Simulation summary

When triclinic Sr$_{16}$AuZr$_{7}$O$_{32}$ in P1, No. 1 is calculated with r²SCAN0 (remark: the magnetic order is undecided), the largest atom-resolved magnetic moment is 0.52 μB and the spontaneous magnetization is 0.01 T.
We ran r2SCAN on hexagonal NiCo$_{2}$Er$_{4}$Si$_{3}$I in P$\bar{6}$m2, No. 187 (remark: 4f moments left out; the magnetic order is undecided) and found that its largest atom-resolved magnetic moment is 0.77 μB, its spontaneous magnetization is 0.00 T, its Fermi-level spin polarization magnitude is 0.00 % and its energy by which FM order is favored over the best competing order is -2 meV per magnetic atom.
We ran r2SCAN on orthorhombic Ta$_{5}$CrS$_{4}$ in Aem2, No. 39 (remark: the magnetic order is undecided) and found that its largest atom-resolved magnetic moment is 1.99 μB, its spontaneous magnetization is 0.07 T, its Fermi-level spin polarization magnitude is 92 % and its energy by which FM order is favored over the best competing order is 6 meV per magnetic atom.
We ran r²SCAN+U on fluorite-type MnF$_{2}$ and found that its largest atom-resolved magnetic moment is 4.40 μB, its spontaneous magnetization is 0.00 T and its energy by which FM order is favored over the best competing order is -7 meV per magnetic atom. In the lab, MnF2 (rutile, P42/mnm) shows an ordered moment of 5 μB (for Mn).
When rhombohedral Ir$_{2}$BaO$_{6}$ in R3, No. 146 is calculated with r2SCAN, the largest atom-resolved magnetic moment is 0.47 μB, the spontaneous magnetization is 0.00 T, the Fermi-level spin polarization magnitude is 0.00 % and the energy by which FM order is favored over the best competing order is -19 meV per magnetic atom.
When tetragonal TiTmGe in P4/nmm, No. 129 is calculated with r2SCAN (remark: 4f moments left out), the largest atom-resolved magnetic moment is 0.71 μB, the spontaneous magnetization is 0.10 T and the Fermi-level spin polarization magnitude is 34 %.
We ran r²SCAN+rVV10 on rhombohedral Ba$_{4}$Te$_{3}$ in R$\bar{3}$m, No. 166 and found that its largest atom-resolved magnetic moment is 0.05 μB, its spontaneous magnetization is 0.00 T, its Fermi-level spin polarization magnitude is 0.00 % and its energy by which FM order is favored over the best competing order is -56 meV per magnetic atom.
We ran r2SCAN on monoclinic PtNiCo in P2/m, No. 10 and found that its largest atom-resolved magnetic moment is 2.14 μB, its spontaneous magnetization is 0.99 T, its Fermi-level spin polarization magnitude is 66 % and its energy by which FM order is favored over the best competing order is 13 meV per magnetic atom.
We ran r2SCAN on orthorhombic AlMgRb$_{2}$Ge$_{2}$ in Pccm, No. 49 (remark: the magnetic order is undecided) and found that its largest atom-resolved magnetic moment is 0.09 μB, its spontaneous magnetization is 0.03 T, its Fermi-level spin polarization magnitude is 9 % and its energy by which FM order is favored over the best competing order is 4 meV per magnetic atom.
When V9SiO25 in P-1 is calculated with r²SCAN+U (remark: the magnetic order is undecided), the largest atom-resolved magnetic moment is 0.66 μB, the spontaneous magnetization is 0.03 T and the energy by which FM order is favored over the best competing order is 0.0 meV per magnetic atom.
We ran r2SCAN on triclinic Ta$_{4}$Ir$_{4}$Sr$_{7}$KO$_{24}$ in P1, No. 1 (remark: the magnetic order is undecided) and found that its largest atom-resolved magnetic moment is 0.12 μB, its spontaneous magnetization is 0.02 T, its Fermi-level spin polarization magnitude is 60 % and its energy by which FM order is favored over the best competing order is 3 meV per magnetic atom.
When tetragonal Al$_{4}$Fe$_{5}$Si in P4/mmm, No. 123 is calculated with r2SCAN, the largest atom-resolved magnetic moment is 2.56 μB, the spontaneous magnetization is 0.26 T, the Fermi-level spin polarization magnitude is 22 % and the energy by which FM order is favored over the best competing order is -42 meV per magnetic atom.